DFT results

An O atom (neighbours Zn at 1.96 Å (which has 4 O), Zn at 2.14 Å (4 O), In at 2.14 Å (6 O), In at 2.21 Å (3 O); 2.95 Å from the defect) at an O vacancy (charge 0; the missing O was bonded to 2 In and 1 Zn; nearest metals In at 1.6 Å, In at 1.9 Å, Zn at 3.4 Å, Zn at 3.4 Å and Zn at 3.5 Å) in low-density non-crystalline InGaZnO$_4$ (mass density 5.53 g/cm³) (1 eV smearing, energy calibration from the experimental ZnO peak position) was studied in r2SCAN with half a core hole (remark: such values missed their lab check; a learned potential made the glass), where its oxygen K-edge XAS onset (0.25 Mb cross-section threshold) equals 531.48 eV, its O K-edge XAS centroid (528–548 eV) equals 538.14 eV, its location of the 1st of 2 maxima in the O K-edge absorption cross-section equals 534.0 eV and its O K-edge absorption peak energy (2nd of 2 peaks) equals 536.4 eV.